First-principles data

Compound	Theory	Result
film of Al (111) [Fm-3m] on BaSnF6 (10-10) [R-3], fit 4	r2SCAN+rVV10	shortest distance across 1.97 Å; interface dipole 0.475 eV
film of TiSi2 (010) [Cmcm] on HfO2 (10-1) [P2_1/c], fit 2	r2SCAN+rVV10	shortest distance across 1.88 Å; interface dipole 0.261 eV
film of SnS (100) [Pnma] on C (111) [Fd-3m]	r2SCAN+rVV10	shortest distance across 1.98 Å
Pm-3m ScPd3(110) on F-43m GaN(110)	r2SCAN+rVV10	shortest distance across 2.14 Å; interface dipole -0.532 eV
film of In (001) [I4/mmm] on ZnIn2Se4 (100) [I-4]	r2SCAN+rVV10	shortest distance across 2.79 Å; interface dipole -1.18 eV
film of LaPt2 (111) [Fd-3m] on KBr (100) [Fm-3m]	r2SCAN+rVV10	shortest distance across 2.70 Å; interface dipole 1.99 eV
film of YP (100) [Fm-3m] on GaP (110) [F-43m]	r2SCAN+rVV10	shortest distance across 2.22 Å; interface dipole -0.574 eV
film of SrHg (111) [Pm-3m] on ScAl3N4 (010) [Cm] [wurtzite (11-20)]	r2SCAN+rVV10	shortest distance across 2.47 Å; interface dipole -0.0481 eV